Calculated properties

crystal, system, theory, remark, result
a-In-Ga-O (cation ratio In:Ga = 2:1), "In atom (bonded to 5 O; to 6 O without the defect; 2.23 Å from the defect) at an O vacancy (charge 0; the missing O was bonded to 4 In; nearest metals In at 1.6 Å, In at 2.2 Å, In at 2.2 Å, In at 2.6 Å and In at 3.6 Å)", HSE06 on r2SCAN geometries, "such values missed their lab check, which had only other elements; a learned potential made the glass", ¹¹⁵In quadrupolar coupling constant C_Q 261 MHz
a-In–Ga–Zn–O with cation ratio In:Ga:Zn = 10:1:1, "In atom (bonded to 6 O; 3.87 Å from the defect) at an O vacancy with one H 3.6 Å away (charge -1; as H on metal; the missing O was bonded to 3 In and 1 Zn; the metals nearest to the vacant site are In at 1.7 Å, In at 2.0 Å, In at 2.3 Å, In at 3.5 Å and In at 3.9 Å)", r²SCAN, "such values missed their lab check, which had only other elements; a learned potential made the glass; it may ionize in a larger cell; metals trap two of the electrons, and in HSE06 such forms are almost never as stable as charge +1", ¹¹⁵In quadrupolar coupling constant C_Q -231 MHz; quadrupole asymmetry parameter η 0.18
a-In-Zn-O (cation ratio In:Zn = 1:1), "In atom (bonded to 5 O at 2.05 to 2.44 Å), quenched sample no. 7, free of defects", HSE06 on r2SCAN geometries, "such values missed their lab check, which had only other elements; a learned potential made the glass", ¹¹⁵In quadrupolar coupling constant C_Q 206 MHz
a-In–Ga–Zn–O with cation ratio In:Ga:Zn = 5:1:6, "In atom (neighbours O at 2.11, 2.16, 2.18, 2.18 and 2.37 Å; H at 1.83 Å; nearest metal Zn at 3.09 Å; 1.83 Å from the defect) at interstitial H (charge -1; as H on metal; nearest metals In at 1.8 Å, Ga at 2.2 Å, Zn at 2.6 Å, Zn at 2.7 Å and Ga at 2.9 Å)", LAK on r2SCAN geometries, "such values missed their lab check, which had only other elements; a learned potential made the glass; usually not the lowest form at this charge; the sign means little, as η is near 1", ¹¹⁵In quadrupolar coupling constant C_Q -221 MHz; quadrupole asymmetry parameter η 0.89
a-In-Zn-O (cation ratio In:Zn = 2:1), "In atom (bonded to 6 O; to 5 O without the defect; 3.96 Å from the defect) at an O vacancy holding one H (charge +1; as H on metal; the missing O was bonded to 2 In and 2 Zn; nearest metals Zn at 2.2 Å, Zn at 2.3 Å, In at 2.3 Å, In at 2.6 Å and In at 3.0 Å)", HSE06 on r2SCAN geometries, "such values missed their lab check, which had only other elements; a learned potential made the glass", ¹¹⁵In quadrupolar coupling constant C_Q 223 MHz
a-In-Ga-O (cation ratio In:Ga = 3:1), "In atom (bonded to 5 O at 2.02 to 2.26 Å), quenched sample no. 6, free of defects", HSE06 on r2SCAN geometries, "such values missed their lab check, which had only other elements; a learned potential made the glass", ¹¹⁵In quadrupolar coupling constant C_Q -394 MHz
amorphous In-Zn oxide (In:Zn = 1:2), "In atom (bonded to 4 O; to 5 O without the defect; 3.12 Å from the defect) at interstitial H (charge -1; as a hydroxyl; nearest metals Zn at 2.3 Å, In at 2.4 Å, Zn at 2.5 Å, Zn at 2.6 Å and In at 3.1 Å)", HSE06 on r2SCAN geometries, "such values missed their lab check, which had only other elements; a learned potential made the glass; it may ionize in a larger cell; metals trap two of the electrons, and in HSE06 such forms are almost never as stable as charge +1; includes a lasting rearrangement of the glass", ¹¹⁵In quadrupolar coupling constant C_Q 208 MHz
amorphous In-Ga-Zn oxide (In:Ga:Zn = 1:4:1), "In atom (with a share of the trapped electrons; neighbours O at 2.03, 2.14 and 2.19 Å; nearest metal Ga at 2.53 Å; 3.4 Å from the defect) at interstitial H (charge -1; as a hydroxyl; nearest metals Ga at 2.5 Å, Ga at 2.7 Å, In at 2.7 Å, In at 2.7 Å and Zn at 2.8 Å)", LAK on r2SCAN geometries, "such values missed their lab check, which had only other elements; a learned potential made the glass; metals trap two of the electrons, and in HSE06 such forms are almost never as stable as charge +1; includes a lasting rearrangement of the glass", ¹¹⁵In quadrupolar coupling constant C_Q -422 MHz; quadrupole asymmetry parameter η 0.69
a-In-Ga-O (cation ratio In:Ga = 1:1), "In atom (neighbours O at 2.10, 2.11, 2.17, 2.18, 2.19 and 2.21 Å; nearest metal Ga at 3.12 Å; 2.53 Å from the defect) at interstitial H (charge +1; as a hydroxyl; nearest metals In at 2.5 Å, Ga at 2.7 Å, In at 2.7 Å, In at 2.8 Å and Ga at 2.9 Å)", LAK on r2SCAN geometries, "such values missed their lab check, which had only other elements; a learned potential made the glass", ¹¹⁵In quadrupolar coupling constant C_Q 106 MHz; quadrupole asymmetry parameter η 0.67
a-In–Ga–Zn–O with cation ratio In:Ga:Zn = 3:1:1, "In atom (bonded to 6 O; 3.45 Å from the defect) at an O vacancy (charge +2; the missing O was bonded to 1 In and 2 Ga; nearest metals Ga at 2.1 Å, Ga at 2.2 Å, In at 2.8 Å, In at 3.4 Å and In at 3.5 Å)", HSE06 on r2SCAN geometries, "such values missed their lab check, which had only other elements; a learned potential made the glass", ¹¹⁵In quadrupolar coupling constant C_Q 173 MHz
a-In–Ga–Zn–O with cation ratio In:Ga:Zn = 3:2:1, "In atom (bonded to 6 O; 3.44 Å from the defect) at an O vacancy holding two H (charge +2; as one H on metal and a hydroxyl; the missing O was bonded to 2 In and 1 Ga; nearest metals In at 2.0 Å, In at 2.1 Å, Ga at 2.8 Å, Ga at 3.0 Å and Ga at 3.4 Å)", HSE06 on r2SCAN geometries, "such values missed their lab check, which had only other elements; a learned potential made the glass; the sign means little, as η is near 1", ¹¹⁵In quadrupolar coupling constant C_Q -301 MHz
a-In–Ga–Zn–O with cation ratio In:Ga:Zn = 4:1:1, "In atom (bonded to 5 O at 2.04 to 2.22 Å), quenched sample no. 5, free of defects", HSE06 on r2SCAN geometries, "such values missed their lab check, which had only other elements; a learned potential made the glass", ¹¹⁵In quadrupolar coupling constant C_Q 257 MHz
amorphous In-Ga-Zn oxide (In:Ga:Zn = 1:2:1), "In atom (bonded to 6 O; 3.34 Å from the defect) at interstitial H (charge -1; as H on metal; nearest metals Zn at 1.6 Å, Zn at 1.8 Å, Zn at 2.9 Å, In at 3.3 Å and Ga at 3.5 Å)", r²SCAN, "such values missed their lab check, which had only other elements; a learned potential made the glass; usually not the lowest form at this charge; includes a lasting rearrangement of the glass", ¹¹⁵In quadrupolar coupling constant C_Q -279 MHz; quadrupole asymmetry parameter η 0.36
a-In–Ga–Zn–O with cation ratio In:Ga:Zn = 2:3:1, "In atom (with a share of the trapped electrons; neighbours O at 2.09, 2.24 and 2.26 Å; nearest metal Zn at 2.54 Å; 1.81 Å from the defect) at an O vacancy (charge 0; the missing O was bonded to 2 In, 1 Ga and 1 Zn; nearest metals Zn at 1.4 Å, In at 1.8 Å, In at 2.3 Å, Ga at 2.7 Å and Ga at 3.8 Å)", r²SCAN, "such values missed their lab check, which had only other elements; a learned potential made the glass", ¹¹⁵In quadrupolar coupling constant C_Q -422 MHz; quadrupole asymmetry parameter η 0.52
In2O3 in the amorphous state, "In atom (bonded to 5 O; 3.35 Å from the defect) at interstitial H (charge -1; as H on metal; nearest metals In at 1.9 Å, In at 2.1 Å, In at 2.9 Å, In at 3.3 Å and In at 3.4 Å)", HSE06 on r2SCAN geometries, "such values missed their lab check, which had only other elements; a learned potential made the glass; usually not the lowest form at this charge", ¹¹⁵In quadrupolar coupling constant C_Q 197 MHz
amorphous In-Ga oxide (In:Ga = 1:2), "In atom (with a share of the trapped electrons; neighbours O at 2.12, 2.21, 2.23, 2.34 and 2.41 Å; nearest metal In at 2.78 Å; 2.61 Å from the defect) at interstitial H (charge -1; as a hydroxyl; nearest metals Ga at 2.4 Å, Ga at 2.6 Å, In at 2.6 Å, Ga at 2.7 Å and In at 3.0 Å)", HSE06 on r2SCAN geometries, "such values missed their lab check, which had only other elements; a learned potential made the glass; metals trap two of the electrons, and in HSE06 such forms are almost never as stable as charge +1", ¹¹⁵In quadrupolar coupling constant C_Q 297 MHz; quadrupole asymmetry parameter η 0.78
a-In–Ga–Zn–O with cation ratio In:Ga:Zn = 2:1:3, "In atom (bonded to 6 O; to 5 O without the defect; 3.39 Å from the defect) at an O vacancy (charge +2; the missing O was bonded to 1 Ga and 2 Zn; nearest metals Zn at 2.0 Å, Ga at 2.4 Å, Zn at 2.7 Å, Zn at 2.8 Å and Ga at 3.3 Å)", HSE06 on r2SCAN geometries, "such values missed their lab check, which had only other elements; a learned potential made the glass; includes a lasting rearrangement of the glass", ¹¹⁵In quadrupolar coupling constant C_Q -163 MHz
a-In–Ga–Zn–O with cation ratio In:Ga:Zn = 2:1:1, "In atom (bonded to 6 O at 2.11 to 2.43 Å), quenched sample no. 8, free of defects", r²SCAN, "such values missed their lab check, which had only other elements; a learned potential made the glass", ¹¹⁵In quadrupolar coupling constant C_Q -265 MHz; quadrupole asymmetry parameter η 0.38
amorphous In-Zn oxide (In:Zn = 1:3), "In atom (bonded to 5 O; 3.84 Å from the defect) at an O vacancy with one H 2.1 Å away (charge -1; as H on metal; the missing O was bonded to 2 In and 2 Zn; the metals nearest to the vacant site are Zn at 1.7 Å, In at 2.0 Å, Zn at 2.3 Å, In at 2.6 Å and Zn at 2.6 Å)", HSE06 on r2SCAN geometries, "such values missed their lab check, which had only other elements; a learned potential made the glass; it may ionize in a larger cell; metals trap two of the electrons, and in HSE06 such forms are almost never as stable as charge +1", ¹¹⁵In quadrupolar coupling constant C_Q -140 MHz
amorphous In-Zn oxide (In:Zn = 5:1), "In atom (bonded to 5 O at 2.06 to 2.25 Å), defect-free, quenched sample 4", HSE06 on r2SCAN geometries, "such values missed their lab check, which had only other elements; a learned potential made the glass", ¹¹⁵In quadrupolar coupling constant C_Q -250 MHz
a-In–Ga–Zn–O with cation ratio In:Ga:Zn = 2:1:2, "In atom (bonded to 6 O; to 5 O without the defect; 3.85 Å from the defect) at an O vacancy with one H 2.9 Å away (charge -1; as H on metal; the missing O was bonded to 2 Ga and 1 Zn; the metals nearest to the vacant site are In at 2.1 Å, In at 2.1 Å, Zn at 2.2 Å, Zn at 3.3 Å and Ga at 3.4 Å)", LAK on r2SCAN geometries, "such values missed their lab check, which had only other elements; a learned potential made the glass; it may ionize in a larger cell; metals trap two of the electrons, and in HSE06 such forms are almost never as stable as charge +1; includes a lasting rearrangement of the glass", ¹¹⁵In quadrupolar coupling constant C_Q -112 MHz